{"formula": "SrPdSb", "sg": "P63/mmc", "case": "(11-20) surface, 4.5 Å film", "xc": "PET-OMat-S (machine-learned potential)", "surface formation energy [J/m²]": 0.68}
{"formula": "SrFe2NAs", "sg": "Cmcm", "case": "(100) surface, 7.7 Å film", "xc": "DFT (PBEsol)", "surface formation energy [J/m²]": 1.58}
{"formula": "Zr₆PtPd", "sg": "I4/mmm, no. 139", "case": "(100)-oriented surface, film 7.0 angstroms in thickness", "xc": "r2SCAN meta-GGA", "surface formation energy [J/m²]": 1.73}
{"formula": "MgY₂Au", "sg": "P4/mmm, no. 123", "case": "(110)-oriented surface, film 12.9 angstroms in thickness", "xc": "mBEEF", "remark": "doubtful: it includes the strain energy of another functional's geometry", "surface formation energy [J/m²]": 1.04}
{"formula": "Ir₂Rh", "sg": "P-3m1, no. 164", "case": "(0001)-oriented surface, film 6.6 angstroms in thickness", "xc": "vdW-DF", "surface formation energy [J/m²]": 2.47}
{"formula": "HgZn₃STe₃", "sg": "Amm2, no. 38", "case": "(010)-oriented surface, film 12.7 angstroms in thickness", "xc": "HSE06 hybrid DFT", "surface formation energy [J/m²]": 0.30}
{"formula": "Li₂BaAs₂", "sg": "I4/mmm, no. 139", "case": "(100)-oriented surface, film 11.2 angstroms in thickness", "xc": "PET-MAD-S 1.6 (machine-learned potential)", "surface formation energy [J/m²]": 0.95}
{"formula": "PdNiIn₂Bi", "sg": "P3m1, no. 156", "case": "(11-20)-oriented surface, film 4.5 angstroms in thickness", "xc": "MACE-MPA-0 (machine-learned potential)", "surface formation energy [J/m²]": 0.53}
{"formula": "Hf₃Zr₃GaSb₂", "sg": "P-62m, no. 189", "case": "(10-10)-oriented surface, film 6.5 angstroms in thickness", "xc": "HSE06 hybrid DFT", "remark": "doubtful: it includes the strain energy of another functional's geometry", "surface formation energy [J/m²]": 1.80}
{"formula": "FePt", "sg": "C2/m, no. 12", "case": "(100)-oriented surface, film 4.3 angstroms in thickness", "xc": "MEAM (force field)", "surface formation energy [J/m²]": 2.32}
{"formula": "HfPdSi", "sg": "P2₁/m, no. 11", "case": "(010)-oriented surface, film 7.8 angstroms in thickness", "xc": "DFT (PBEsol)", "surface formation energy [J/m²]": 2.46}
{"formula": "Y₆As₅Bi", "sg": "C2/m, no. 12", "case": "(010)-oriented surface, film 18.6 angstroms in thickness", "xc": "optB88-vdW", "remark": "doubtful: it includes the strain energy of another functional's geometry", "surface formation energy [J/m²]": 1.58}
{"formula": "Cu₄GaTe₅", "sg": "R3m, no. 160", "case": "(11-20)-oriented surface, film 8.3 angstroms in thickness", "xc": "r2SCAN meta-GGA", "surface formation energy [J/m²]": 0.39}
{"formula": "Zr₄TiC₅", "sg": "I4/mmm, no. 139", "case": "(110)-oriented surface, film 9.2 angstroms in thickness", "xc": "HISS", "remark": "doubtful: it includes the strain energy of another functional's geometry", "surface formation energy [J/m²]": 1.71}
{"formula": "Sb₂Se₃", "sg": "P2₁/m, no. 11", "case": "(010)-oriented surface, film 4.0 angstroms in thickness", "xc": "SOGGA", "remark": "doubtful: it includes the strain energy of another functional's geometry", "surface formation energy [J/m²]": 0.22}
{"formula": "Y₅AgIn₄", "sg": "P4/mmm, no. 123", "case": "(101)-oriented surface, film 10.5 angstroms in thickness", "xc": "DFT (PBEsol)", "surface formation energy [J/m²]": 1.32}